Computed values

compound  symmetry  system  functional  remark  result
amorphous In-Ga-Zn oxide (In:Ga:Zn = 10:1:1)  -  In atom (neighbours O at 2.13, 2.19, 2.20, 2.24 and 2.26 Å; H at 1.89 Å; nearest metal Ga at 3.23 Å; 1.89 Å from the defect) at an O vacancy holding two H (charge +2; as one H on metal and a hydroxyl; the missing O was bonded to 2 In, 1 Ga and 1 Zn; nearest metals In at 2.1 Å, Zn at 2.2 Å, In at 2.2 Å, Ga at 2.4 Å and Ga at 3.7 Å)  r²SCAN ΔSCF  not checked against measurements; a learned potential made the glass; without the cell's charged background, about 0.2 eV higher per unit of positive charge  indium 3d core-level binding energy minus its mean value in the film without defects 0.22 eV
Ca-doped polar orthorhombic Hf0.5Zr0.5O2 (Pca2₁) with Ca on 3.12% of cation sites and charge-compensating vacancies on 1.56% of O sites  -  (001) film, εxx = εyy = 0%, single SQS cell (Zr16Hf15CaO63)  r²SCAN+rVV10  -  volume per cation 33.68 Å³; mean polar shift of the anions from ideal fluorite positions 0.275 Å; (σxx + σyy)/2 with z along the plane normal, tensile positive 0.0 GPa
isolated neutral F–Lu atom pair  -  lowest electronic state found, unrestricted calculation  scalar-relativistic r²SCAN  spin-contaminated, so the true ground state's may differ  number of spin-up minus spin-down electrons with the atoms 0.45 Å apart 0.00; number of spin-up minus spin-down electrons with the atoms 0.5 Å apart 0.00; number of spin-up minus spin-down electrons with the atoms 0.6 Å apart 0.00; number of spin-up minus spin-down electrons with the atoms 0.7 Å apart 0.00
fluorinated anatase TiO2(101), with 5.2 terminal F and 5.2 bridging F per nm²  -  etch step *TiF2 + *O + HF(g) + HF(g) → *TiF2-F + *O-H + HF(g) (HF splitting its H-F bond over TiF2 and O, with a second HF as the proton's relay), simulation box with 1.16 nm² in-plane area  transition-state theory on rev-vdW-DF2//r²SCAN+rVV10  not checked against measurements  log base 10 of the per-second reaction rate constant of the adsorbed species at 25 °C -7.8; log base 10 of the per-second reaction rate constant of the adsorbed species at 250 °C 0.2; log base 10 of the per-second reaction rate constant of the adsorbed species at 600 °C 4.3
Si  -  substitutional sulfur impurity, charge +1, spin 1/2, about C3v symmetry, nucleus: Si with 3 Si at 2.35 Å and 1 S at 2.45 Å, with the most spin, mean of 3 alike  DD-PBE0 on HSE06 geometries  the isotropic part lacks core polarization  isotropic HFCC of ²⁹Si -24.1 MHz; anisotropic HF interaction constant b for ²⁹Si (defined by A∥ = a + 2b) -12.0 MHz
B2 SrCd  -  structure optimized with r2SCAN  r²SCAN + spin-orbit coupling  -  vF (Fermi-surface average) 7.50 ×10⁵ m/s
dissociative electron capture by gaseous ZrCl2Br2 to give ZrCl2Br + Br⁻  -  -  CCSD(T)//ωB97X-D3(BJ)  not checked against measurements  thermodynamic threshold (T = 0 K) 0.93 eV
3C-SiC  F-43m  vacancy of Si, 3C polytype, charge -1, spin 3/2, about Td symmetry, nucleus: Si with 4 C at 1.88 to 1.89 Å, 3.58 Å from the atom with the most spin, mean of 6 alike  DD-PBE0 on HSE06 geometries  the isotropic part lacks core polarization  isotropic HFCC of ²⁹Si 0.45 MHz; anisotropic HF interaction constant b for ²⁹Si (defined by A∥ = a + 2b) -0.12 MHz
an isolated pair of neutral Co and Lu atoms  -  lowest electronic state found, relative to the separate atoms  scalar-relativistic PBE0  not checked against measurements  potential energy of interaction with the atoms 0.7 Å apart 667.2 eV; potential energy of interaction with the atoms 0.8 Å apart 366.7 eV; potential energy of interaction with the atoms 0.9 Å apart 207.6 eV; potential energy of interaction with the atoms 1 Å apart 120.6 eV; potential energy of interaction with the atoms 1.1 Å apart 70.72 eV; potential energy of interaction with the atoms 1.2 Å apart 41.00 eV
gaseous SbBr3⁺  -  doublet, cation of: antimony tribromide  ωB97X-D3(BJ)  -  zero point energy (ZPE) 0.070 eV
the aqueous cleavage of the Si-N bond of Si(NHSiH3)F2-NHSiH3 (a cluster model of silicon nitride) by H3PO4  -  3 further explicit waters, etchant at 1 mol/L, associative path  r²SCAN-D4/SMD//B3LYP-D4  this method missed its lab check  Gibbs free energy change from the separated reactants to the product complex at 25 °C -42.9 kJ mol⁻¹
CH3C(O)2CHC(CH)O* + O* → CH3C(O)2CC(CH)O* + OH* on Ru(10-15)  -  -  harmonic transition-state theory on rev-vdW-DF2  this method missed its lab check on barriers  common logarithm of the rate constant of the forward reaction in s⁻¹ per site, at 200 °C and unit coverages -4.5; common logarithm of the rate constant of the forward reaction in s⁻¹ per site, at 300 °C and unit coverages -1.4; common logarithm of the rate constant of the forward reaction in s⁻¹ per site, at 400 °C and unit coverages 0.7; log10 of the backward rate constant in site⁻¹ s⁻¹ at 300 °C and unit coverages -1.2
gas-phase ligand exchange RhCp(CO)2 + AlCl3 → RhCl(CO)2 + AlCpCl2  -  -  r²SCAN-D4//ωB97X-D3(BJ)  not checked against measurements  ΔHr(T = 298 K) 149.3 kJ mol⁻¹
gas-phase reaction SbCl3(PMe3) → SbCl3 + PMe3  -  -  PBE0-D3(BJ)  not checked against measurements  bond dissociation energy at 298 K (as an enthalpy) 75.0 kJ mol⁻¹; entropy of reaction at 298 K and 1 bar 164 J/(mol K)
the (1 0 11)[010] symmetric tilt grain boundary in C11b WSi2  -  -  PBEsol + spin-orbit coupling + Landauer transport  the same calculation in r2SCAN missed its lab check on pure metals' clean boundaries; sensitive to the cell, as the crystal has few channels  specific resistance 8.85 fΩ m²; mean reflection coefficient for electrons 58.0 %; area-normalised Landauer conductance, G/A 0.06557 ×10¹⁵ S/m²
the reaction AlH(CH3)Cl* → Al(CH3)Cl* + H* on Al/Ni-terminated NiAl(110)  -  -  optB88-vdW//rev-vdW-DF2  this method puts whole depositions too far uphill  reaction energy with each species adsorbed separately -0.06 eV